{"compound": "cadmium mercury zinc sulfide (CdHgZnS3)", "space_group": "P3m1", "method": "PET-OMat-S (machine-learned potential)", "shear modulus (Hill average) [GPa]": 20.65, "Young's modulus (Hill average) [GPa]": 55.06, "elastic constant C11 [GPa]": 80.14, "elastic constant C12 [GPa]": 42.24, "elastic constant C13 [GPa]": 37.17, "elastic constant C33 [GPa]": 104.0}
{"compound": "platinum telluride (PtTe2)", "space_group": "P-3m1", "method": "DFT (PBE)", "density of states within about 0.2 eV of the Fermi level [states/eV per atom]": 0.386}
{"compound": "D023 HfAl3", "space_group": "I4/mmm", "system": "Mo-on-Hf substitution, 1 out of 10", "method": "r2SCAN+SOC", "remark": "doubtful: it includes the strain energy of another functional's geometry", "substitution energy [eV]": 1.09}
{"compound": "TiCrC2", "space_group": "R-3m", "system": "(11-20) surface, 8.8 Å film", "method": "PET-OMat-S (machine-learned potential)", "surface energy [J/m2]": 2.50}
{"compound": "InAlN2", "space_group": "P3m1", "system": "(11-20) surface, 5.0 Å film", "method": "DFT (PBE)", "theoretical smallest direct gap [eV]": 0.680, "experimental value": "Al0.5In0.5N (alloy, wurtzite, P63mc): optical gap = 2.56 eV (film, sputtered on sapphire, degenerate n-type 10^20-10^21 cm-3, Burstein-Moss shifted)"}
{"compound": "InGaAl2O6", "space_group": "Cm", "system": "neutral Al vacancy (6-fold site), 30-atom cell, from the pure elements", "method": "DFT (PBEsol)", "formation energy [eV]": 12.35}
{"compound": "CaFCl", "space_group": "P63/mmc", "system": "La-on-Ca substitution, 1 out of 8", "method": "PET-OMat-S (machine-learned potential)", "substitution energy [eV]": 0.86}
{"compound": "intermetallic TiCu (110)", "space_group": "P4/mmm", "system": "film thickness 5.6 Å", "method": "DFT-LDA", "density of states within about 0.2 eV of the Fermi level [states/eV per atom]": 1.414}
{"compound": "intermetallic NiAgIn3 (11-20)", "space_group": "P3m1", "system": "film thickness 9.3 Å", "method": "DFT (PBE)", "density of states within about 0.2 eV of the Fermi level [states/eV per atom]": 0.471}
{"compound": "bismuth antimonide (BiSb)", "space_group": "R3m", "system": "(11-20) slab, film thickness 6.7 Å", "method": "DFT (PBEsol)", "electron affinity [eV]": 4.34}
{"compound": "intermetallic Au3Bi3In2Sn", "space_group": "P3m1", "method": "DFT (PBE)", "lattice constant a [Å]": 4.819, "lattice constant c [Å]": 12.27, "density [g/cm³]": 10.54, "mean distance to the nearest neighbour [Å]": 2.931, "mean distance from Bi to its 10 nearest neighbours [Å]": 3.320}
{"compound": "NbC", "system": "(001) film, about 9 Å thick, with Zr for the outermost Nb", "method": "PW91", "work function [eV]": 3.39}
{"compound": "güggenite (MgCu2O3)", "method": "DFT (PBEsol)", "density of states within about 0.4 eV of the Fermi level [states/eV per atom]": 0.367, "spin polarisation near the Fermi level [%]": 1.02, "largest spin moment on one atom [μB]": 0.018, "experimental value": "ordered moment = 0.32 μB (for Cu)"}
{"compound": "SiC", "space_group": "P63/mmc", "system": "(10-10) surface, 5.0 Å film", "method": "DFT (PBEsol)", "surface energy [J/m2]": 2.93, "experimental value": "SiC (phase not stated): mean surface energy = 2.8 J/m² (ceramic)"}
{"compound": "intermetallic NaYBi", "space_group": "I4/mmm", "method": "DFT (PBE)", "volume [Å³/atom]": 29.5}
{"compound": "ordered In0.25Ga0.75Sb", "space_group": "P-43m", "system": "neutral Ga on the Sb site, 32-atom supercell, referenced to the pure elements", "method": "PBE+D3(BJ)", "remark": "doubtful: it includes the strain energy of another functional's geometry", "formation energy [eV]": 0.82}
{"compound": "zirconium aluminum carbide (Zr5Al2C3)", "space_group": "C2/m", "system": "neutral Al monovacancy, 30-atom supercell, referenced to the pure elements", "method": "r2SCAN meta-GGA", "formation energy [eV]": 2.69}
{"compound": "zirconium ruthenium nitride (ZrRuN2)", "space_group": "R-3m", "method": "DFT (PBEsol)", "lattice constant a [Å]": 3.288, "lattice constant c [Å]": 13.27, "density [g/cm³]": 8.834, "mean distance to the nearest neighbour [Å]": 2.174, "shortest distance between two atoms [Å]": 2.149}
{"compound": "scandium indium gallium oxide (ScInGa2O6)", "space_group": "P-3m1", "system": "(10-10) slab, film thickness 5.7 Å", "method": "DFT (PBEsol)", "mean distance to the nearest neighbour [Å]": 1.942, "distance between the film's outermost nuclei [Å]": 4.952, "shortest distance between two atoms [Å]": 1.801}
{"compound": "intermetallic MoRu3", "space_group": "P63/mmc", "system": "neutral Mo monovacancy, 24-atom supercell, Mo-rich conditions", "method": "r2SCAN+D3(BJ)-ATM", "remark": "doubtful: it includes the strain energy of another functional's geometry", "formation energy [eV]": 3.50}
{"compound": "tetragonal rutile SnO2", "method": "RPBE", "remark": "doubtful: it includes the strain energy of another functional's geometry", "formation energy [eV/atom]": -1.43, "experimental value": "formation enthalpy = -581 kJ/mol (tetragonal, 293 K)"}
{"compound": "lanthanum palladium antimonide (LaPd2Sb2)", "space_group": "P4/nmm", "system": "Ca-on-La substitution, 1 out of 6", "method": "DFT-LDA", "substitution energy [eV]": 0.89}
{"compound": "CsCl-type LiHg (110)", "system": "film thickness 11.5 Å", "method": "r2SCAN meta-GGA", "density of states within about 0.2 eV of the Fermi level [states/eV per atom]": 0.373}
{"compound": "CsCl-type CoAl", "method": "SCAN", "remark": "doubtful", "density of states within about 0.4 eV of the Fermi level [states/eV per atom]": 0.356}
{"compound": "intermetallic La2LiAg3", "space_group": "R-3m", "method": "DFT (PBEsol)", "formation energy [eV/atom]": -0.15}
{"compound": "MgZnSSe", "space_group": "P3m1", "method": "DFT (PBE)", "lattice constant a [Å]": 4.051, "lattice constant c [Å]": 6.576, "density [g/cm³]": 3.566, "mean distance to the nearest neighbour [Å]": 2.417, "shortest distance between two atoms [Å]": 2.362}
{"compound": "barium sodium sulfide (BaNa2S2)", "space_group": "P-3m1", "system": "P-on-S substitution, 1 out of 12", "method": "DFT (PBE)", "net spin moment of the cell [μB]": 1, "largest spin moment on one atom [μB]": 0.642}
{"compound": "cubic Laves phase YRh2", "method": "PW91", "density of states within about 0.4 eV of the Fermi level [states/eV per atom]": 0.692}
{"compound": "W2S3Se", "space_group": "Cm", "system": "sheet, 1 layer", "method": "HSE06@PBE", "remark": "doubtful", "ionization energy [eV]": 5.92}
{"compound": "intermetallic LiCd", "system": "(111) thin film, with a thickness of about 8 Å", "method": "DFT (PBE)", "work function [eV]": 3.96}
{"compound": "low cristobalite (SiO2)", "system": "(001) slab, film thickness 7.0 Å", "method": "DFT (PBEsol)", "surface energy [J/m2]": 2.06, "experimental value": "SiO2 (amorphous): mean surface energy = 0.27 J/m² (surface enthalpy)"}
{"compound": "hafnium sulfide (HfS2)", "space_group": "P63mc", "system": "freestanding sheet, N = 2 layers", "method": "DFT (PBE)", "ionization energy [eV]": 6.46}